Simulation summary

C₃PZr₄ [R3̄m], (112̄0)-oriented surface, 8.4 Å film by vdW-DF-cx => average DOS within approximately ±0.2 eV of the Fermi level 0.307 states/eV per atom
Ag7Al [P-1], neutral H interstitial, 24-atom cell, Ag-rich by r²SCAN+D3(BJ) => E_f 0.8 eV
CoGe₄HfPd₅ [Amm2] by PBEsol (remark: doubtful: the cell and its end members may not have kept one structure) => alloy formation enthalpy from the P6̄m2 parent compounds Co₆HfGe₄ and Pd₆HfGe₄ 10.60 meV/atom
Ba₃Mg₂ [P4/mmm], (110)-oriented surface, 12.1 Å film by HSE06 => average DOS within approximately ±0.2 eV of the Fermi level 0.985 states/eV per atom
CdHg₂Te₄Zn [P4̄m2] by evGW0@r²SCAN => theoretical maximum gap around the Fermi energy 0.692 eV, theoretical gap between the highest occupied and lowest unoccupied levels 0.692 eV
Ba2InO3Cl [P4/nmm], (100) surface, 10.5 Å film by HSE06 => electron affinity 2.4 eV
F₄FeMg [C2/c], Cl(F) (next to 1 Fe and 2 Mg), 1 in 16 by M05-2X (remark: doubtful) => theoretical maximum gap around the Fermi energy 8.270 eV
B3AlNAs2P [Amm2] by vdW-DF3-opt2 (remark: doubtful: it includes the strain energy of another functional's geometry) => alloy formation enthalpy from the Amm2 parent compounds B₃AlNP₃ and B₃AlNAs₃ 34.94 meV/atom
chalcopyrite ZnSiAs2 [I-42d], Mn substituting for Si, 1 in 10 by PBEsol => cell spin magnetic moment 3 Bohr magnetons, maximum local spin moment 3.072 Bohr magnetons
Fe3Si [Fm-3m], V substituting for Fe (next to 8 Fe), 1 in 24 by PBEsol => a 5.523 angstrom, ⟨d⟩ from the doped site to its 8 NNs 2.384 angstrom, change in average atomic volume -0.242 %
CGaV₂ [R3̄m], (112̄0)-oriented surface, 8.7 Å film by PBEsol => E_vac − EF 4.0 eV
CuMg₂Sc [P4mm], neutral V(Cu), 32-atom cell, from the pure elements by PBEsol => E_f 1.1 eV
Au₂BiMg [P4/mmm], neutral Au(Mg), 32-atom cell by PBEsol => average DOS within approximately ±0.4 eV of the Fermi level 0.353 states/eV per atom
NiGeP3 [Cc], neutral Ni vacancy, 30-atom cell by r2SCAN => average DOS within approximately ±0.4 eV of the Fermi level 0.266 states/eV per atom
In₄Rh [P4/mmm] by PBEsol => average DOS within approximately ±0.2 eV of the Fermi level 0.530 states/eV per atom
Zr2NbMoS8 [Imm2], neutral S vacancy (site 4 of 4), 24-atom cell by r²SCAN+rVV10 => average outward movement of the atoms coordinating the defect site 0.137 angstrom, maximum change in position of a host atom 0.477 angstrom